Calculated properties

Ti2V (space group P-3m1, trigonal) by r2SCAN+D4 -> magnetic moment 0.00 μB/atom
CrRuO5 (space group P-421m) by r2SCAN+rVV10 -> magnetic moment 0.29 μB/atom
SrV2O4Se2 (space group P-1, triclinic) by r2SCAN+U (remark: the magnetic order is undecided) -> magnetic moment 0.19 μB/atom
Ba2AgScO4 (space group P4/mmm, tetragonal) by r2SCAN meta-GGA -> magnetic moment 0.00 μB/atom
Cu5FeO4 (space group P-1) by HSE06 hybrid DFT -> magnetic moment 0.00 μB/atom
MnFe4N5 (space group I-4, tetragonal) by DFT (PBEsol) -> magnetic moment 0.00 μB/atom
AlGe3N5 (space group P2_1, monoclinic) by r2SCAN meta-GGA -> magnetic moment 0.00 μB/atom
PmP2O6Br (space group I4/mmm, tetragonal) by r2SCAN+rVV10 (remark: 4f moments left out) -> magnetic moment 0.00 μB/atom
TiNbCrMnNi (space group Pm, monoclinic) by r2SCAN meta-GGA -> magnetic moment 0.03 μB/atom
CuGaAl2O5 (space group C2/m) by r2SCAN meta-GGA -> magnetic moment 0.00 μB/atom
MnAl2 (space group P4/mmm) by r2SCAN meta-GGA -> magnetic moment 0.00 μB/atom
In5BiSe (space group P3m1, trigonal) by r2SCAN+rVV10 -> magnetic moment 0.00 μB/atom
Cd2Sc2O5 (space group Cmcm, orthorhombic) by r2SCAN meta-GGA -> magnetic moment 0.00 μB/atom
NO2 (space group P1, triclinic) by rev-vdW-DF2 -> magnetic moment 0.00 μB/atom
Ti3Mo4C5 (space group R-3m, rhombohedral) by r2SCAN meta-GGA -> magnetic moment 0.00 μB/atom
Co2Zr2TaN5 (space group P2_1/m, monoclinic) by r2SCAN meta-GGA -> magnetic moment 0.00 μB/atom
LaRhAl4Si2 (space group R-3m, rhombohedral) by r2SCAN meta-GGA -> magnetic moment 0.00 μB/atom
Ti2GeO6 (space group Ibam, orthorhombic) by r2SCAN meta-GGA -> magnetic moment 0.00 μB/atom
LiMn8N12 (space group P-6m2, hexagonal) by r2SCAN meta-GGA -> magnetic moment 0.20 μB/atom
NiIn4C2 (space group C2/m, monoclinic) by r2SCAN meta-GGA -> magnetic moment 0.00 μB/atom
Hf2Ta4VW6 (space group Cm, monoclinic) by r2SCAN meta-GGA (remark: the magnetic order is undecided) -> magnetic moment 0.03 μB/atom
MgVBe2 (space group Pmm2, orthorhombic) by r2SCAN meta-GGA -> magnetic moment 0.07 μB/atom
FeRhO2(SO4) (space group P1, triclinic) by r2SCAN+U+rVV10 -> magnetic moment 0.00 μB/atom
Mn4AlGe (space group Amm2) by r2SCAN meta-GGA -> magnetic moment 1.03 μB/atom
La6FeRu (space group P21/m) by r2SCAN meta-GGA -> magnetic moment 0.00 μB/atom
Ti4Cr2AlC5 (space group P6_3/mmc, hexagonal) by r2SCAN meta-GGA (remark: the magnetic order is undecided) -> magnetic moment 0.34 μB/atom
ZnGa2As2 (space group R-3m, rhombohedral) by r2SCAN+rVV10 -> magnetic moment 0.00 μB/atom
Y3B2 (space group P2_1/m, monoclinic) by r2SCAN meta-GGA (remark: the magnetic order is undecided) -> magnetic moment 0.22 μB/atom
TiNb2Fe2Co2Zn (space group P-4m2, tetragonal) by r2SCAN meta-GGA -> magnetic moment 0.00 μB/atom
Fe2Ge (space group Pbcm, orthorhombic) by r2SCAN+rVV10 -> magnetic moment 1.65 μB/atom
SrI2 (space group Fm-3m, cubic) by r2SCAN meta-GGA -> magnetic moment 0.00 μB/atom
Ac4NiMn3O12 (space group P4/mnc) by r2SCAN+U -> magnetic moment 0.65 μB/atom